First-principles data

DFT-r2SCAN run on In₂Sc₅ (R3̄m, #166) finished: real permittivity ε′ at 633 nm = -0.11, imaginary part of the relative permittivity at 633 nm = 20
DFT-r2SCAN run on BiNi₂S (I4̄2d, #122) finished: real permittivity ε′ at 633 nm = -3.5, imaginary part of the relative permittivity at 633 nm = 21
DFT-r2SCAN run on Hf (Fmm2, #42) finished: real permittivity ε′ at 633 nm = 0.44, imaginary part of the relative permittivity at 633 nm = 17
DFT-r2SCAN run on AuCu₂Si (Pnma, #62) finished: real permittivity ε′ at 633 nm = 2.3, imaginary part of the relative permittivity at 633 nm = 21